1. monoclinic Al2Se2S (Cm, no. 8): HSE06+D3(BJ) ΔEf -1.08 eV atom⁻¹
2. trigonal Rh2Al3 (P-3m1, no. 164): r2SCAN ΔEf -0.89 eV atom⁻¹
3. hexagonal Hf4GeC2S (P-6m2, no. 187): PET-OMat-S (machine-learned potential) ΔEf -1.11 eV atom⁻¹
4. HfNbCSn (P63mc): PBEsol ΔEf -0.69 eV atom⁻¹